Computed values

HSE06 predicts that Zr2PdAuGa2 (P-3m1) (P-3m1 order with 38% unlike pairs) (remark: doubtful: it includes the strain energy of another functional's geometry) has a ΔE relative to the P-3m1 ordered structure (25% unlike pairs) of -3.443 meV per atom.

HSE06 gives monoclinic RbAg2TlSe2 (C2/m) a ΔE relative to the P-3m1 ordered structure (25% unlike pairs) of 6.667 meV per atom.

MACE-MPA-0 (machine-learned potential) predicts that NbSeS (P-3m1) (P-3m1 order with 12% unlike pairs) (remark: doubtful: it includes the strain energy of another functional's geometry) has a ΔE relative to the P-3m1 ordered structure (25% unlike pairs) of 4.722 meV per atom.